Calculated properties

Crystal; Space group; Case; Theory; Remark; Result
RbTlCdSe2 (rubidium thallium cadmium selenide); C2/m; Cl substitutional on Se (Cl_Se) (3-fold site), 1 out of 12; HSE; -; energy of substitution 0.4 eV
Ta5Si3N; P63/mcm; neutral Si vacancy, 36-atom cell, from the pure elements; HSE; doubtful: it includes the strain energy of another functional's geometry; E_f 2.9 eV
AgZn2AlO4; I-42m; Ge substituting for Al, 1 in 4; r²SCAN; -; "lattice parameter a 4.855 angstrom; lattice parameter c 8.353 angstrom; average of the 4 shortest interatomic distances from the doping site 1.775 angstrom; change in cell volume per atom 1.591 %"
Ag-Cu compound AgCu8; R-3; -; PET-MAD-S 1.6 (machine-learned potential); -; "Hill-averaged shear modulus G_H 46.63 GPa; aggregate Young's modulus Y (VRH) 124.8 GPa; c11 206.7 GPa; c12 93.29 GPa; c13 83.36 GPa; c33 218.7 GPa"